First-principles data

[optB88-vdW] Ca2TlInBr5Cl (P1): m_h* (harmonic average over directions) = 2.971 m_e
[DFT-LDA] InAl4P4Sb (R3m) (remark: doubtful: the gap is so narrow that the bands may be inverted): m_h* (harmonic average over directions) = 0.276 m_e
[PBEsol+U] tetragonal WTa2HfO10 (No. 99) (remark: doubtful): m_h* (harmonic average over directions) = 0.602 m_e
[r2SCAN meta-GGA] orthorhombic Pt3Cs2Te4 (No. 69): m_h* (harmonic average over directions) = 0.881 m_e